amorphous InGaZnO4 (cooled at 270 K/ps), In atom (bonded to 6 O; to 5 O without the defect; 3.25 Å from the defect) at interstitial H (charge +1; as a hydroxyl; nearest metals Ga at 2.4 Å, Zn at 2.4 Å, Zn at 2.6 Å, Zn at 2.9 Å and Zn at 3.2 Å) | HSE06 on r2SCAN geometries (remark: such values missed their lab check, which had only other elements; a learned potential made the glass) | ¹¹⁵In quadrupole coupling C_Q (eQV_zz/h): 164 MHz
amorphous In-Ga-Zn-O (In:Ga:Zn = 4:2:3), In atom (bonded to 4 O; 3.08 Å from the defect) at an O vacancy holding two H (charge +2; as one H on metal and a hydroxyl; the missing O was bonded to 1 In, 1 Ga and 2 Zn; nearest metals Ga at 1.8 Å, Zn at 2.1 Å, In at 2.5 Å, Zn at 2.9 Å and Zn at 3.5 Å) | HSE06 on r2SCAN geometries (remark: such values missed their lab check, which had only other elements; a learned potential made the glass) | ¹¹⁵In quadrupole coupling C_Q (eQV_zz/h): 378 MHz
amorphous In-Ga-Zn-O (In:Ga:Zn = 3:1:2), In atom (bonded to 5 O at 2.08 to 2.16 Å), defect-free, melt-quenched sample 7 | HSE06 on r2SCAN geometries (remark: such values missed their lab check, which had only other elements; a learned potential made the glass) | ¹¹⁵In quadrupole coupling C_Q (eQV_zz/h): 214 MHz
amorphous In-Ga-Zn-O (In:Ga:Zn = 10:1:1), In atom (bonded to 5 O at 2.04 to 2.23 Å), defect-free, melt-quenched sample 4 | r2SCAN with semicore states (remark: such values missed their lab check, which had only other elements; a learned potential made the glass) | ¹¹⁵In quadrupole coupling C_Q (eQV_zz/h): 314 MHz
amorphous In₂O₃ (a-In₂O₃), In atom (with a share of the trapped electrons; neighbours O at 2.06, 2.06 and 2.09 Å; nearest metal In at 3.23 Å; 2.96 Å from the defect) at interstitial H (charge -1; as a hydroxyl; nearest metals In at 2.6 Å, In at 2.6 Å, In at 2.8 Å, In at 2.9 Å and In at 3.0 Å) | HSE06 on r2SCAN geometries (remark: such values missed their lab check, which had only other elements; a learned potential made the glass; it may ionize in a larger cell; metals trap two of the electrons, and in HSE06 such forms are almost never as stable as charge +1; includes a lasting rearrangement of the glass) | ¹¹⁵In quadrupole coupling C_Q (eQV_zz/h): 250 MHz | electric-field-gradient (EFG) asymmetry η: 0.62
a-InGaO (In:Ga = 3:1), In atom (bonded to 5 O; to 6 O without the defect; 2.60 Å from the defect) at interstitial H (charge -1; as a hydroxyl; nearest metals In at 2.6 Å, In at 2.7 Å, In at 2.8 Å, In at 2.9 Å and In at 3.1 Å) | DFT-r2SCAN (remark: such values missed their lab check, which had only other elements; a learned potential made the glass; it may ionize in a larger cell; metals trap two of the electrons, and in HSE06 such forms are almost never as stable as charge +1) | ¹¹⁵In quadrupole coupling C_Q (eQV_zz/h): 309 MHz | electric-field-gradient (EFG) asymmetry η: 0.43
amorphous In-Ga-Zn-O (In:Ga:Zn = 4:1:1), In atom (bonded to 5 O; to 6 O without the defect; 2.42 Å from the defect) at an O vacancy (charge +2; the missing O was bonded to 3 In and 1 Zn; nearest metals In at 2.3 Å, In at 2.4 Å, In at 2.4 Å, Zn at 2.7 Å and Ga at 3.6 Å) | DFT-r2SCAN (remark: such values missed their lab check, which had only other elements; a learned potential made the glass; includes a lasting rearrangement of the glass) | ¹¹⁵In quadrupole coupling C_Q (eQV_zz/h): 261 MHz | electric-field-gradient (EFG) asymmetry η: 0.86